First-principles data

Formula, Symmetry, Case, Method, Remark, Formation energy per atom [eV per atom], experimental value
monoclinic indium gallium aluminum nitride (In3Ga2AlN6), Cm, -, MACE-MPA-0 (machine-learned potential), -, -0.35, -
tetragonal GeHfO3, I4/m, -, DFT-PBE, doubtful: it includes the strain energy of another functional's geometry, -2.35, -
Zr2HfN3, P-3m1, -, DFT-PBEsol, -, -1.92, -
monoclinic strontium tungsten oxide (Sr2WO5), C2/m, -, DFT-PBEsol, -, -2.66, -
GaAlNAs, Pmc21, -, DFT (r2SCAN), doubtful: it includes the strain energy of another functional's geometry, -0.59, -
monoclinic tantalum tin sulfide (TaSnS4), P2/m, -, r2SCAN+rVV10, doubtful: it includes the strain energy of another functional's geometry, -0.87, -
tetragonal K2CaH2Cl2, P4/mmm, -, SevenNet-l3i5+D3(BJ) (machine-learned potential), -, -1.36, -
trigonal Eu3Au14Bi intermetallic, P3m1, -, PBE+U, -, -0.43, -
trigonal PbSi3C2Ge2, P3m1, -, DFT-PBEsol, doubtful: it includes the strain energy of another functional's geometry, 0.23, -
cubic RuTiAl2 intermetallic, Fm-3m, -, MACE-MPA-0 (machine-learned potential), -, -0.47, -
hexagonal Li2Co6Pd2In3 intermetallic, P63/mmc, -, DFT-PBE, -, 0.01, -
ZrO2, P42/nmc, -, DFT-PBEsol, -, -3.50, "ZrO2 (monoclinic, P21/c): formation enthalpy = -261.5 kcal/mol, or -3.78 eV/atom (298 K)"
trigonal tin zirconium germanide (Sn4ZrGe3), P3m1, -, DFT-PBE, -, 0.20, -
orthorhombic Li8MnAg4 intermetallic, Fmm2, -, DFT-PBE, -, -0.09, -
trigonal PtNiAl3 intermetallic, P3m1, -, DFT-PBEsol, -, -0.80, -
Pb3GeSe4, -, nanosheet, SevenNet-0 (machine-learned potential), -, -0.26, -